The reaction MoOF3* + H2 → MoHF3(OH)* on amorphous TiO2 with 4.1 OH per nm² plus the O-MoOF3* groups left by O-H* + MoOF4 → O-MoOF3* + HF (lateral cell area: 1.46 nm²) was studied in r²SCAN+rVV10 (remark: not checked against measurements; one patch of a glass that a learned potential made; the reference surface relaxed to a lower form), where its activation energy from the adsorbed state equals 1.75 eV, its transition-state energy referenced to the reactants at infinite separation equals 1.61 eV and its E(adsorbed products) − E(separated reactants) equals 0.74 eV. The reaction O-H* + MoOCl4 → O-MoCl4(OH)* (addition across a double bond) on α-cristobalite SiO2(101) with 4.9 single silanols per nm² (1.63 nm² cell) was studied in RPBE//r²SCAN+rVV10 (remark: not checked against measurements; a higher saddle may lie on the way), where its activation barrier relative to the adsorbed state equals 1.22 eV, its apparent barrier referenced to separated reactants equals 1.51 eV, its reverse activation energy equals 0.65 eV and its E_a,overall (largest energy increase from any state to a later one) equals 1.51 eV. The reaction O-H* + HfCl4 → O-HfCl3* + HCl on a-Si2N2O with mixed termination (1.7 NH2 + 3.4 OH + 3.4 NH per nm²) (lateral cell area: 1.18 nm²) was studied in HSE06-D3(BJ)//r²SCAN+rVV10 (remark: r2SCAN+rVV10 missed its lab check on barriers; includes a surface proton's move; its edge-sharing tetrahedra may be unusually reactive; one patch of a glass that a learned potential made; the saddle may be that of another motion; the slab has a lower form), where its activation energy from the adsorbed state equals 1.00 eV. The etch step (*Ge)(*GeH)(*Si)SiH + HF(g) → (*Ge)(*Si)SiHF + *GeH2 (HF breaking the Si-Ge dimer bond) on Si0.5Ge0.5(100)-2×1 capped with one H per dimer atom (initial Si site coordination: 1 H at 1.49 Å + 1 Si at 2.36 Å + 2 Ge at 2.40/2.45 Å, A_cell = 1.22 nm²) was studied in RPBE//r²SCAN+rVV10 (remark: r2SCAN+rVV10 missed its lab check on barriers; one random arrangement of the alloy), where its activation barrier relative to the adsorbed state equals 1.39 eV, its energy of the TS referenced to the separated reactants equals 1.43 eV, its reverse activation energy equals 2.14 eV and its E_a,overall (largest rise from any state to a later one) equals 1.43 eV. The etch step *TiF + *F → TiF2(g) (the Ti is an adatom, and takes F from the terrace) on Ti(0001) whose terrace holds 0.8 F atoms per nm² (lateral cell area of 1.19 nm²) was studied in RPBE//r²SCAN+rVV10 (remark: not checked against measurements; a higher saddle may lie on the way; its electronic state is in doubt; r2SCAN+rVV10's magnetism here may be an artefact), where its reaction barrier equals 0.60 eV and its activation energy of the reverse reaction, measured from the adsorbed products equals 0.07 eV. The etch step *Ga + *OH + HF(g) + H2O(g) → *Ga-F + H2O(g) + H2O(g) (HF turning OH into H2O, with H2O as the proton's relay) on GaAs(110), with one OH on each top Ga and one H on each top As (lateral cell area of 1.35 nm²) was studied in ωB97M-V//r²SCAN+rVV10 (remark: not checked against measurements; the surface is metastable, as it has a lower form), where its activation barrier relative to the adsorbed state equals 0.16 eV, its energy of the TS referenced to the separated reactants equals -1.07 eV and its activation energy of the reverse reaction, measured from the adsorbed products equals 0.41 eV. Within r²SCAN+rVV10, the etch step (*N)2SiF2 + HCl(g) → (*N)SiClF2 + *NH (HCl breaking the Si-N back bond; once the site has reacted with 1 HF) on amorphous Si3N4 with NH2 and NH surface densities of 4.3 and 4.3 nm⁻² (fourfold-coordinated Si, initially 1.59/1.61 Å from its F neighbors and 1.73/1.75 Å from its N neighbors, 1.73 Å bond dissociates, 1.16 nm² simulation cell) (remark: this method missed its lab check on barriers; its edge-sharing tetrahedra may be unusually reactive; one patch of a glass that a learned potential made; one site of one small amorphous model; the surface is metastable, as it has a lower form) is found to have an activation barrier relative to the adsorbed reactants of 1.27 eV, a ΔE‡ measured from the separated reactants of 0.88 eV, a reverse activation energy of 0.25 eV and an overall activation barrier ΔE‡ (largest uphill difference between any state and a subsequent one) of 1.27 eV. Within ωB97M-V//r²SCAN+rVV10, the ligand transfer O* + SiF4 → O-SiF3* + F*, which hands F to a top Mo atom (originally bonded to 6 O) on bare α-MoO3(010) (1.29 nm² cell) (remark: not checked against measurements; a lower path may exist; the slab may be too thin) is found to have an activation barrier relative to the adsorbed state of 1.39 eV, an energy of the TS referenced to the separated reactants of 1.10 eV, a reverse activation energy of 0.39 eV and an E_a,overall (largest rise from any state to a later one) of 1.39 eV. Within r²SCAN+rVV10, the ligand transfer F* + CCl4 → Cl* + CFCl3, which hands Cl to a top Al atom (originally bonded to 6 F) on (01-12) surface of α-AlF3 at its hexacoordinate site (lateral cell area of 1.92 nm²) (remark: this method missed its lab check on barriers; a higher saddle may lie on the way; the barrier may be largely the molecule's release from another site; the saddle may be that of another motion) is found to have an activation barrier relative to the adsorbed state of 0.85 eV, an energy of the TS referenced to the separated reactants of 0.15 eV, an E_a,reverse relative to an intermediate of 0.89 eV and an overall barrier height with desorption, max(E_j − E_i) for state j after state i of 0.85 eV. The reaction Si-O + HF → Si-F + H-O of one molecule with one Si-O bond in borosilicate glass with four B to 15 Si (modelled as Si30B8O72) (at the bond with the lowest transition state found) was studied in rev-vdW-DF2 on r²SCAN+rVV10 geometries (remark: barely checked against measurements; the glass is a bond-switching model; probably about 0.2 eV too low, to judge by coupled cluster on molecules), where its activation energy E_a from the lowest-energy pre-reaction state at the bond equals 1.08 eV. Within r²SCAN on r²SCAN+rVV10 geometries, the reaction Si-H + NH3 → Si-NH2 + H2 of one molecule with one Si-H bond in hydrogenated amorphous silicon carbonitride (SiCN:H) with 39% H (modelled as Si36N22C28H54) (mean over 3 typical bonds) (remark: barely checked against measurements; the glass is a bond-switching model; probably about 0.2 eV too low, to judge by coupled cluster on molecules) is found to have an activation energy E_a from the lowest-energy pre-reaction state at the bond of 2.00 eV. Within rev-vdW-DF2//r²SCAN+rVV10, the reaction CH3O3S* + H2O → MeSO3H + OH* at a full inhibitor layer of methanesulfonic acid (bound by MeSO3H → CH3SO3* + ½ H2; 5.4 per nm²) on bare Cu(111) surface (lateral cell area: 1.48 nm²) (remark: r2SCAN+rVV10 missed its lab check on layers' densities and losses; includes a rearrangement of the surface; other bonds change too) is found to have an activation energy from the adsorbed state of 0.56 eV.